Simulation summary

At the r²SCAN with spin–orbit coupling level, Ti$_3$FeAl$_3$Ge$_2$ [P-62m] shows a m$_{orb}$(Fe) for M ∥ c of 0.025 μ_B and an orbital contribution to the Fe magnetic moment with spins oriented along the a axis of 0.033 μ_B. According to SCAN, NaCl-type sodium bromide has a stiffness matrix element C12 of 10.2 GPa and a stiffness matrix element C13 of 10.2 GPa. Measurements on it find a C12 of 9.7 GPa (rock-salt, single crystal, 293 K).